Mn6AlSi [P4/mmm], (113) surface; r2SCAN; surface energy 1.99 J/m^2
Ca7Cu16ZnS16 [C2]; r2SCAN; crystal density 4.60 g/cm3; formation energy ΔE_cp relative to the most competing phases 47 meV per atom; cohesive energy 4.14 eV atom⁻¹
AgAl3As2Se2 [C2]; HSE06; calculated minimum vertical gap between the valence and conduction bands 1.89 eV; calculated band-gap energy (incl. SOC) 1.77 eV; crystal density 4.35 g/cm3; formation energy ΔE_cp relative to the most competing phases 72 meV per atom
In2Ge2Te [R-3m]; r²SCAN+rVV10; enthalpy of formation -0.07 eV atom⁻¹
ZnAl2GeN4 [I-42m], wavelength: 589; HSE06 with independent particles; absorption coefficient α at λ = 589 nm from the HSE06 band structure 0 per μm; HSE06 high-frequency dielectric constant in the independent-particle approximation 4.38; V_d (HSE06 bands) 34.5
Ba4Al5 [P63/mmc]; r2SCAN; calculated bandgap energy 0.00 eV
Bi3CuGe6O18 [P1]; r2SCAN; crystal density 5.65 g/cm3; cohesive energy 4.55 eV atom⁻¹
AlO(HNO3)13(XeF2)16(NO3)2(OH)·H2O [Cm]; r²SCAN+D4; volume per atom 14.8 Å3/atom
SmCuCd [P-62m]; r2SCAN; shear modulus G 28 GPa; Young's modulus 75 GPa
LaSbO3 [P21/m]; G0W0 with the Bethe-Salpeter equation (from r²SCAN); calculated optical energy gap from BSE on top of G0W0 3.17 eV; lowest zero-momentum exciton energy E_X (G0W0/BSE) 3.22 eV; calculated exciton binding energy included in the optical gap 0.50 eV
Sc5Ni4Si6 [Immm], C interstitial (C_i); PBEsol; binding energy of an extra carbon atom to the host lattice -1.34 eV; volume change on inserting one C atom 4.1 Å^3; Δμ_tot of the cell upon incorporation of a single C atom 0.00 Bohr magnetons
LaNi5In [P63/mmc]; r2SCAN; bulk modulus K 132 GPa